- ordered Ta$_{0.75}$Nb$_{0.25}$C (space group C2/m), under uniaxial strain of +1% in the [001] direction: r²SCAN cell parameter a 10.47 angstrom, length of lattice vector b 3.155 angstrom, lattice parameter c 5.533 angstrom, theoretical density 12.63 g/cm³, mean nearest-neighbour distance 2.232 angstrom, shortest center-to-vertex distance in the Nb coordination polyhedron 2.252 angstrom
- ordered MgS$_{0.5}$Se$_{0.5}$ (space group P$\bar{4}$m2): PBE formation enthalpy -1.33 eV atom⁻¹
- Ba3CdP2O (space group P4/mmm): SevenNet-l3i5 (machine-learned potential) formation enthalpy -1.24 eV atom⁻¹
- Fe$_2$Pt$_3$Ni intermetallic (space group P2/m), [001]–[010] shear strain: +4.5%: PBEsol net magnetization 1.30 Bohr magnetons per atom